Formula	Space group	Case	Functional	Remark	Result
(010) Tb(SeO3)Cl surface	No. 62	-	band alignment in G0W0 (on r2SCAN's bands)	4f levels left out	G0W0 ionization potential of the most stable surface 9.22 eV; electron affinity χ of the lowest-energy surface from G_0W_0 1.90 eV
(010) monoclinic Ga2S3 surface	No. 9	-	band alignment in G0W0 (on r2SCAN's bands)	-	G0W0 ionization potential of the most stable surface 7.20 eV; electron affinity from one-shot GW 3.82 eV
(10-10) Li4Ta3NbO12 surface	No. 146	-	band alignment in G0W0 (on r2SCAN's bands)	from the mean of two faces 0.4 eV apart	G0W0 ionization potential of the most stable surface 9.21 eV; electron affinity from one-shot GW 3.55 eV
Rb2LiGaF6	R-3m	(01-12) surface	band alignment in G0W0 (on r2SCAN's bands)	-	G0W0 ionization potential of the most stable surface 10.21 eV; electron affinity χ of the lowest-energy surface from G_0W_0 -1.35 eV
(100) zircon-type LuVO4 surface	-	-	band alignment in G0W0 (on r2SCAN's bands)	-	G0W0 ionization potential of the most stable surface 9.14 eV; electron affinity χ of the lowest-energy surface from G_0W_0 4.01 eV
(11-28) Sr3SbBO3 surface	No. 194	-	band alignment in G0W0 (on r2SCAN's bands)	about 1.3 eV less on a face of like energy	G0W0 ionization potential of the most stable surface 4.92 eV; electron affinity from one-shot GW 1.23 eV
(211) pyrochlore La2Hf2O7 surface	No. 227	-	band alignment in G0W0 (on r2SCAN's bands)	-	G0W0 ionization potential of the most stable surface 6.85 eV; electron affinity from one-shot GW 0.37 eV
NaSr2IO6	P21/c	(111) surface	band alignment in G0W0 (on r2SCAN's bands)	a learned potential puts a cut that couldn't be used 0.13 J/m² lower	G0W0 ionization potential of the most stable surface 8.29 eV; electron affinity χ of the lowest-energy surface from G_0W_0 2.51 eV
CaMgS2	R-3m	(10-14) surface	band alignment in G0W0 (on r2SCAN's bands)	-	G0W0 ionization potential of the most stable surface 6.35 eV; electron affinity from one-shot GW 1.60 eV
(21-34) Y3ScO6 surface	No. 148	-	band alignment in G0W0 (on r2SCAN's bands)	-	G0W0 ionization potential of the most stable surface 6.87 eV; electron affinity χ of the lowest-energy surface from G_0W_0 0.02 eV
(010) Ga2Te3 surface	No. 9	-	band alignment in G0W0 (on r2SCAN's bands)	-	G0W0 ionization potential of the most stable surface 5.70 eV; electron affinity from one-shot GW 4.11 eV
(001) ordered LaSe1.75S0.25 surface	No. 1	-	band alignment in G0W0 (on r2SCAN's bands)	-	G0W0 ionization potential of the most stable surface 5.66 eV; electron affinity from one-shot GW 4.87 eV
(010) Li5AlSi2O8 surface	No. 7	-	band alignment in G0W0 (on r2SCAN's bands)	-	G0W0 ionization potential of the most stable surface 8.53 eV; electron affinity from one-shot GW -0.20 eV
(001) barite-type KClO4 surface	-	-	band alignment in G0W0 (on r2SCAN's bands)	-	G0W0 ionization potential of the most stable surface 10.09 eV; electron affinity χ of the lowest-energy surface from G_0W_0 -0.19 eV
(001) HoClF2 surface	No. 136	-	band alignment in G0W0 (on r2SCAN's bands)	4f levels left out	G0W0 ionization potential of the most stable surface 11.71 eV; electron affinity χ of the lowest-energy surface from G_0W_0 2.46 eV
(101) Sr2MoO5 surface	No. 62	-	band alignment in G0W0 (on r2SCAN's bands)	the crystal distorts in a learned potential	G0W0 ionization potential of the most stable surface 6.33 eV; electron affinity χ of the lowest-energy surface from G_0W_0 2.30 eV
(110) Ca2Al2O5 surface	No. 46	-	band alignment in G0W0 (on r2SCAN's bands)	about 2.2 eV more on a face of like energy	G0W0 ionization potential of the most stable surface 5.78 eV; electron affinity χ of the lowest-energy surface from G_0W_0 -0.64 eV